Computed values

| Crystal | System | Functional | Remark | Result |
|---|---|---|---|---|
| (10-10) C40 tungsten disilicide surface | 2 Si termination above Si, from the bulk band edges | r2SCAN meta-GGA | - | valence band maximum below the vacuum level 4.46 eV |
| gallium nitride | Li–Be defect pair (Li_Ga–Be_i) | HSE06 hybrid DFT | Li_Ga–Be_i(0) can rearrange into a lower defect; Li_Ga–Be_i(0) is lower with its parts further apart; Li_Ga–Be_i can rearrange into a lower defect | binding energy of the complex (positive means attraction) for Li_Ga[2−] + Be_i[2+] → (Li_Ga-Be_i)[0] 3.74 eV |